Computed values

formula & symmetry & system & method & remark & result \\
\hline
orthorhombic LaTaCoAu & Amm2 & - & DFT-PBEsol & - & enthalpy of formation 0.00 eV atom⁻¹ \\
cubic ordered Al$_{0.75}$In$_{0.25}$P & P$\bar{4}$3m & +1% biaxial strain in (001), no Poisson relaxation & GW (G0W0 from PBE) & - & theoretical band gap E$_g$ 2.25 eV \\
cubic gold diantimonide (AuSb$_2$) & Fm$\bar{3}$m & keeping the AuGa$_2$ lattice & DFT-PBE & - & N(E) within ~0.2 eV of E$_F$ 0.371 states/eV per atom; elastic constant C$_{11}$ 279.6 GPa; elastic constant C$_{12}$ 259.1 GPa; elastic constant C$_{44}$ -24.16 GPa \\
Cd8S3Te5 & P3m1 & +1% uniaxial strain along [0001] & DFT-PBEsol & doubtful: the gap is so narrow that the bands may be crossed or inverted & theoretical minimum direct band gap 0.017 eV \\